Calculated properties

* RbSn₂Cl₅ (I4/mcm, #140), electron carriers: r2SCAN+SOC Seebeck coefficient at 600 K (doping 1e+18 per cm³) -601 μV/K, Seebeck coefficient at 600 K (doping 1e+19 per cm³) -404 μV/K, Seebeck coefficient at 600 K (doping 1e+20 per cm³) -216 μV/K, Seebeck coefficient at 600 K (doping 1e+21 per cm³) -108 μV/K
* In7AlAs8 (F-43m), electrons: HSE06+SOC Seebeck coefficient at 600 K (doping 1e+18 per cm³) -206 μV/K, Seebeck coefficient at 600 K (doping 1e+19 per cm³) -77 μV/K
* KTlO₂ (R3̄m, #166), electron carriers: r2SCAN+SOC Seebeck coefficient at 600 K (doping 1e+18 per cm³) -442 μV/K, Seebeck coefficient at 600 K (doping 1e+19 per cm³) -249 μV/K, Seebeck coefficient at 600 K (doping 1e+20 per cm³) -92 μV/K
* beta-K₂CO₃, electron carriers: r2SCAN+SOC Seebeck coefficient at 600 K (doping 1e+18 per cm³) -517 μV/K, Seebeck coefficient at 600 K (doping 1e+19 per cm³) -320 μV/K, Seebeck coefficient at 600 K (doping 1e+20 per cm³) -141 μV/K